Calculated properties

the intermediate in the aqueous cleavage of the Si-N bond of SiF3-NHSiH3 (a cluster model of silicon nitride) by HF (no further explicit waters, etchant at 1 mol/L, associative path; at this point: adduct) was studied in ωB97M-V/SMD//B3LYP-D4, where its Wiberg bond order between the central Si and the leaving N equals 0.46, its intrinsic atomic orbital (IAO) charge on the Si center equals 2.08 e and its IAO partial charge of the leaving nitrogen atom equals -0.95 e.

Within ωB97M-V/SMD//B3LYP-D4, the third intermediate in the aqueous cleavage of the Si-N bond of SiF3-NHSi(CH3)3 (a cluster model of SiCN) by acid hydrolysis with H3O⁺ (3 further explicit waters, etchant at 1 mol/L, associative path; at this point: adduct) is found to have a Wiberg bond order between the central Si and the leaving N of 0.48, an intrinsic atomic orbital (IAO) charge on the Si center of 2.01 e, an IAO partial charge of the leaving nitrogen atom of -0.93 e and a Wiberg bond order (WBO) of the new silicon–oxygen bond of 0.69.

Within ωB97M-V/SMD//B3LYP-D4, the first transition state in the aqueous cleavage of the Si-N bond of Si(OSiH3)3-NHSiH3 (a cluster model of silicon oxynitride) by H3PO4 with H3O⁺ (3 further explicit waters, etchant at 1 mol/L, its parts already together, associative path; at this point: Si-O forms) is found to have a Wiberg bond order between the central Si and the leaving N of 0.52, an intrinsic atomic orbital (IAO) charge on the Si center of 1.89 e, an IAO partial charge of the leaving nitrogen atom of -0.95 e and a WBI of the forming Si–O bond of 0.17.

Within ωB97M-V/SMD//B3LYP-D4, the first transition state in aqueous cleavage of the Si-N bond of Si(NHSiH₃)(NH₂)₂-NHSiH₃ (cluster model of silicon nitride) by HF with HCl (3 further explicit waters, etchant at 1 mol/L, its parts already together, associative path; at this point: Si-F forms) is found to have a Wiberg bond order between the central Si and the leaving N of 0.85, an intrinsic atomic orbital (IAO) charge on the Si center of 1.78 e, an IAO partial charge of the leaving nitrogen atom of -1.20 e and a WBI of the forming Si–F bond of 0.09.

the first intermediate in the wet etching of silicon nitride by HF₂⁻(aq), modeled as Si-N bond breaking in the Si(OH)₃-NH₂ cluster (no further explicit waters, etchant at 1 mol/L, associative path; at this point: adduct) was studied in ωB97M-V/SMD//B3LYP-D4, where its Wiberg bond order between the central Si and the leaving N equals 0.79, its intrinsic atomic orbital (IAO) charge on the Si center equals 1.86 e, its IAO partial charge of the leaving nitrogen atom equals -1.06 e and its Wiberg bond order (WBO) of the new silicon–fluorine bond equals 0.46.

Within ωB97M-V/SMD//B3LYP-D4, the second transition state in the aqueous cleavage of the Si-N bond of Si(OSi(OH)3)(OH)2-NHSiH3 (a cluster model of nitride with silica on it) by H3PO4 with H3O⁺ (3 further explicit waters, etchant at 1 mol/L, its parts already together, associative path; at this point: Si-N breaks) is found to have a Wiberg bond order between the central Si and the leaving N of 0.15, an intrinsic atomic orbital (IAO) charge on the Si center of 1.93 e and an IAO partial charge of the leaving nitrogen atom of -0.99 e.

Within ωB97M-V/SMD//B3LYP-D4, the fourth intermediate in the aqueous cleavage of the Si-N bond of Si(OH)-NH at a corner of the cage Si4(NH)6, whose other corners bear H (a cluster model of silicon nitride) by H3PO4 (3 further explicit waters, etchant at 1 mol/L, associative path; at this point: adduct) is found to have a Wiberg bond order between the central Si and the leaving N of 0.35, an intrinsic atomic orbital (IAO) charge on the Si center of 1.78 e and an IAO partial charge of the leaving nitrogen atom of -0.96 e.

Within ωB97M-V/SMD//B3LYP-D4, the first intermediate in the aqueous cleavage of the Si-N bond of SiF2-NH in the ring SiF2NH(SiH2NH)3 (a cluster model of silicon nitride) by HF with H3O⁺ (3 further explicit waters, etchant at 1 mol/L, its parts already together, associative path; at this point: adduct) is found to have a Wiberg bond order between the central Si and the leaving N of 0.70, an intrinsic atomic orbital (IAO) charge on the Si center of 1.92 e and an IAO partial charge of the leaving nitrogen atom of -1.17 e.

the second transition state in the aqueous cleavage of the Si-N bond of Si(NHSiH3)(OH)2-NHSiH3 (a cluster model of silicon nitride) by F⁻ with NH4⁺ (3 further explicit waters, etchant at 1 mol/L, its parts already together, associative path; at this point: H transfer) was studied in ωB97M-V/SMD//B3LYP-D4, where its Wiberg bond order between the central Si and the leaving N equals 0.52, its intrinsic atomic orbital (IAO) charge on the Si center equals 1.82 e and its IAO partial charge of the leaving nitrogen atom equals -1.07 e.

the transition state of the first step of aqueous silicon–nitrogen bond cleavage by HF₂⁻ in the silicon nitride model compound SiF₃–N(SiH₃)₂ (2 further explicit waters, etchant at 1 mol/L, associative path; at this point: Si-F forms and H transfer) was studied in ωB97M-V/SMD//B3LYP-D4, where its Wiberg bond order between the central Si and the leaving N equals 0.81, its intrinsic atomic orbital (IAO) charge on the Si center equals 2.04 e, its IAO partial charge of the leaving nitrogen atom equals -1.35 e and its WBI of the forming Si–F bond equals 0.12.

Within ωB97M-V/SMD//B3LYP-D4, the transition state in the aqueous cleavage of the Si-N bond of Si(CH3)3-NHSiH3 (a cluster model of SiCN) by HF with HCl (3 further explicit waters, etchant at 1 mol/L, its parts already together, direct path with no adduct; at this point: Si-F forms, Si-N breaks and 2 H transfers) is found to have a Wiberg bond order between the central Si and the leaving N of 0.46, an intrinsic atomic orbital (IAO) charge on the Si center of 1.49 e, an IAO partial charge of the leaving nitrogen atom of -0.94 e and a WBI of the forming Si–F bond of 0.22.

Within ωB97M-V/SMD//B3LYP-D4, the third transition state in the aqueous cleavage of the Si-N bond of SiCl(OH)2-NHSiH3 (a cluster model of nitride with leftover Cl) by HF with H3PO4 (3 further explicit waters, etchant at 1 mol/L, its parts already together, associative path; at this point: Si-F forms and 2 H transfers) is found to have a Wiberg bond order between the central Si and the leaving N of 0.51, an intrinsic atomic orbital (IAO) charge on the Si center of 1.72 e, an IAO partial charge of the leaving nitrogen atom of -0.94 e and a WBI of the forming Si–F bond of 0.15.

the second intermediate in the aqueous cleavage of the Si-N bond of Si(NH2)2-NH in the ring Si(NH2)2NH(SiH2NH) (a cluster model of silicon nitride) by water (helped by H3PO4) (3 further explicit waters, etchant at 1 mol/L, associative path; at this point: adduct) was studied in ωB97M-V/SMD//B3LYP-D4, where its Wiberg bond order between the central Si and the leaving N equals 0.59 and its IAO partial charge of the leaving nitrogen atom equals -1.17 e.

the third transition state in the aqueous cleavage of the Si-N bond of Si(CH2SiH3)(OH)2-NHSiH3 (a cluster model of SiCN) by F⁻ with NH4⁺ (3 further explicit waters, etchant at 1 mol/L, its parts already together, associative path; at this point: H transfer) was studied in ωB97M-V/SMD//B3LYP-D4, where its Wiberg bond order between the central Si and the leaving N equals 0.34, its intrinsic atomic orbital (IAO) charge on the Si center equals 1.77 e and its IAO partial charge of the leaving nitrogen atom equals -0.94 e.

the first intermediate in the aqueous cleavage of the Si-N bond of Si(OH)3-NHSi(OH)3 (a cluster model of silicon nitride) by OH⁻ with N(CH3)4⁺ (3 further explicit waters, etchant at 1 mol/L, its parts already together, associative path; at this point: adduct) was studied in ωB97M-V/SMD//B3LYP-D4, where its Wiberg bond order between the central Si and the leaving N equals 0.71, its intrinsic atomic orbital (IAO) charge on the Si center equals 1.81 e and its IAO partial charge of the leaving nitrogen atom equals -1.21 e.

the second intermediate in the aqueous cleavage of the Si-N bond of Si(OH)3-NHSi(NH2)3 (a cluster model of silicon nitride) by water (3 further explicit waters, in pure water, associative path; at this point: adduct) was studied in ωB97M-V/SMD//B3LYP-D4, where its Wiberg bond order between the central Si and the leaving N equals 0.35, its intrinsic atomic orbital (IAO) charge on the Si center equals 1.86 e and its IAO partial charge of the leaving nitrogen atom equals -0.95 e.

Within ωB97M-V/SMD//B3LYP-D4, the transition state of the first step of aqueous silicon–nitrogen bond cleavage by H₂F₃⁻ in the silicon nitride model compound Si(NH₂)(OH)₂–NH₂ (3 further explicit waters, etchant at 1 mol/L, associative path; at this point: Si-F forms and H transfer) is found to have a Wiberg bond order between the central Si and the leaving N of 0.85, an intrinsic atomic orbital (IAO) charge on the Si center of 1.85 e, an IAO partial charge of the leaving nitrogen atom of -1.06 e and a WBI of the forming Si–F bond of 0.11.